| crystal | system | method | remark | result |
|---|---|---|---|---|
| aqueous [MoF6(H2O)] | capped trigonal prismatic, singlet | ωB97M-V/SMD//B3LYP-D4 with no outer waters | - | smallest Mo–F Wiberg bond index (WBI) 0.75; max. WBI(Mo–F) 0.78; Mo–OH2 Wiberg bond index 0.33 |
| [MoOF₃(HF)(H₂O)](aq) | spin doublet, distorted octahedral coordination | ωB97M-V/SMD//B3LYP-D4 with no outer waters | - | smallest Mo–F Wiberg bond index (WBI) 0.60; max. WBI(Mo–F) 0.62; Wiberg bond order from Mo to HF 0.07; Mo–O(oxo) WBI 2.00; Mo–OH2 Wiberg bond index 0.36 |
| [MoO₂F₄]3− in water | spin doublet, distorted octahedral coordination | ωB97M-V/SMD//B3LYP-D4 with no outer waters | - | smallest Mo–F Wiberg bond index (WBI) 0.31; max. WBI(Mo–F) 0.42; Mo–O(oxo) WBI 1.46 |
| [MoOF₂(OH)(H₂O)₂](aq) | spin doublet, distorted octahedral coordination | ωB97M-V/SMD//B3LYP-D4 with no outer waters | a structure keeps a stray imaginary mode | smallest Mo–F Wiberg bond index (WBI) 0.53; max. WBI(Mo–F) 0.60; Mo–O(oxo) WBI 1.93; Mo–OH Wiberg bond index 0.74; smallest Wiberg bond order among the Mo–OH2 bonds 0.17; greatest Mo–Ow Wiberg index among the water ligands 0.33 |